We ran PET-OMat-S (machine-learned potential) on tetragonal MnPt9Au2 [P4/mmm, tetragonal] and found that its Hill-averaged shear modulus GH is 43.41 GPa, its Hill-averaged Young's modulus is 121.2 GPa, its C11 is 227.8 GPa, its C12 is 185.9 GPa, its C13 is 171.4 GPa and its C33 is 230.3 GPa.
We ran r²SCAN+rVV10 on hexagonal HfMoS2Te2 [P-6m2, hexagonal] and found that its Hill-averaged shear modulus GH is 23.70 GPa, its Hill-averaged Young's modulus is 59.72 GPa, its C11 is 139.9 GPa, its C12 is 45.43 GPa, its C13 is 11.84 GPa and its C33 is 38.89 GPa.